diamond (C), complex formed by a monovacancy and a monovacancy, charge -1, spin 1/2, about Cs symmetry, nucleus: C with 4 C at 1.54 to 1.55 Å, 5.3 Å from the atom with the most spin, mean of 2 alike by r2SCAN on HSE06 geometries (remark: may be spin-contaminated; in a test radical the isotropic part was over 25% off the all-electron value) → A_iso(¹³C) -29.2 MHz, axial component b of the carbon-13 hyperfine tensor (A∥ = a + 2b) -3.96 MHz